## Ag3 S4 Ta1 (space group Pnma, #62)
r²SCAN+rVV10 results
formation energy: -0.54 eV/atom

## H2 Ni1 Pb1 Pr1 (space group P63/mmc, #194)
r2SCAN results
formation energy: -0.49 eV/atom

## Ba3Sn3Si2O13 (space group P-62m)
r2SCAN results
formation energy: -2.61 eV/atom

## Pd3 Pt5 Se8 (space group Pmmm, #47)
HSE06 results
formation energy: -0.50 eV/atom

## Au3 K3 Pt1 (space group Cmcm, #63)
r²SCAN+rVV10 results
formation energy: -0.22 eV/atom

## Ca2PdV2O8 (space group P-1)
r²SCAN+rVV10 results
formation energy: -2.67 eV/atom

## C1 Hf1 Zr1 (space group R-3m, #166)
r2SCAN results
formation energy: -0.73 eV/atom

## F12 O6 Rh1 Ta3 Y2 (space group P-3, #147)
r²SCAN+rVV10 results
formation energy: -3.41 eV/atom

## SrAl2O(BO3)2 (space group P312)
r2SCAN results
formation energy: -3.06 eV/atom

## B27 HfB
r2SCAN results
formation energy: -0.79 eV/atom
experiment: HfB (phase not stated): formation enthalpy -47 kcal/mol (298 K)

## Ca1 Ge3 Se4 (space group P1, #1)
B3LYP results
formation energy: -0.69 eV/atom

## Cs1 S8 V4 (space group C2, #5)
r2SCAN results
formation energy: -1.18 eV/atom

## Cd1 Si7 Sr4 (space group P3m1, #156)
r2SCAN results
formation energy: -0.40 eV/atom

## La3CuNi2O9 (space group P-3c1)
r2SCAN results
formation energy: -2.42 eV/atom

## CdIn2GeN4 (space group Pnma)
r2SCAN results
formation energy: -0.08 eV/atom

## Cr1 Si2 (space group I4/mmm, #139)
r2SCAN results
formation energy: -0.26 eV/atom
experiment: Cr1 Si2 (P6222): formation enthalpy -23.1 kcal/mol (298 K)

## Ge3 La2 Se5 Te5 (space group Pmn21, #31)
vdW-DF3-opt2 results
formation energy: -0.75 eV/atom

## Be1 Mo1 O4 (space group P3121, #152)
r2SCAN results
formation energy: -2.37 eV/atom

## In2 Se2 Ta1 (space group R3m, #160)
r2SCAN results
formation energy: -0.59 eV/atom

## B1 Sc2 Se1 Si1 (space group R3m, #160)
PBEsol results
formation energy: -1.11 eV/atom

## La2BiO2 (space group I4/mmm)
r2SCAN results
formation energy: -2.90 eV/atom

## Ni1 Os3 Sc2 (space group R-3m, #166)
r2SCAN results
formation energy: -0.44 eV/atom

## O3 Ra1 Si1 (space group Pnma, #62)
r2SCAN results
formation energy: -3.17 eV/atom

## Al3 Ge1 Ni2 (space group Pn-3m, #224)
r2SCAN results
formation energy: -0.44 eV/atom